DFT results

[LAK] NaIO2H2 (Cmcm, orthorhombic) (remark: doubtful): electron band mass = 0.67 m0
[PBE] LaScSi2O7 (C2, monoclinic), +2.4% biaxial strain in the (010) plane: electron band mass = 2.72 m0
[AM05] cubic perovskite BaZrO3, +3% biaxial strain in the (001) plane, other dimensions held: electron band mass = 0.50 m0
[PBE+D4] cinnabar-type HgTe: electron band mass = 0.63 m0; vs expt.: HgTe (phase not stated): electron mass = 0.03 m_e (weighted average over directions)
[PBEsol] Sb2Te3, 2D form: electron band mass = 0.10 m0
[LAK] BeTeO4 (I-4, tetragonal): electron band mass = 0.60 m0
[PBE] cubic double perovskite Ba2YNbO6 (remark: doubtful): electron band mass = 0.70 m0
[r2SCAN] Ga2SeS, sheet: electron band mass = 0.48 m0